Computed values

In2O3 (amorphous), O atom (neighbours In at 2.15 Å (which has 5 O), In at 2.16 Å (4 O), In at 2.23 Å (5 O), In at 2.30 Å (7 O); 2.69 Å from the defect) at an O vacancy holding two H (charge 0; as two H on metals; the missing O was bonded to 4 In; nearest metals In at 2.1 Å, In at 2.4 Å, In at 2.7 Å, In at 2.8 Å and In at 3.5 Å) by LAK ΔSCF on r²SCAN geometries (remark: not checked against measurements; a learned potential made the glass; includes a lasting rearrangement of the glass) -> O 1s XPS binding energy shift vs. the mean over O atoms in the defect-free film 0.25 eV
a-TiO2 slab with 4.1 surface OH per nm², reaction [C5H5N]H* + Hf(NMe2)4 → [C5H5N]Hf(NMe2)3* + HNMe2 (Hf(NMe2)4 = tetrakis(dimethylamido)hafnium) at a full inhibitor layer of pyridine (bound by pyridine + H* → C5H6N*; 1.4 per nm²), in-plane cell area 1.46 nm², pressure of the gas 10 Pa by transition-state theory on rev-vdW-DF2//r²SCAN+rVV10 (remark: not checked against measurements; a lower path may exist; from a constrained structure, not a true saddle; one patch of a glass that a learned potential made; the reference layer relaxed to a lower form; the top may be a constrained point on the way into the layer; with estimated vibrations) -> log₁₀ of the net reaction rate per surface site (s⁻¹) at 150 °C, side reactions ignored 2.1, log₁₀ of the net reaction rate per surface site (s⁻¹) at 250 °C, side reactions ignored 1.1, log₁₀ of the net reaction rate per surface site (s⁻¹) at 350 °C, side reactions ignored 0.4
O vacancy near the amorphous HfO2/amorphous InGaZnO4 interface, 1.0 Å from interface 1 on the amorphous InGaZnO4 side by TASK (remark: one site in one model; one charge is only metastable; the glass itself may hold the carrier; includes a wider rearrangement of the stack; a lower structure may be missing; the same calculation in HSE06 missed its lab check) -> trap energy ET − EV for the +2/0 transition, with respect to the a-InGaZnO4 valence band 2.73 eV
CF3OCFCF⁻ + F fragmentation pathway of electron attachment to an isolated CF3OCF=CF2 molecule, parent molecule: perfluoro(methyl vinyl ether) by CCSD(T)//ωB97X-D3(BJ) (remark: not checked against measurements) -> 0 K thermochemical threshold energy 2.76 eV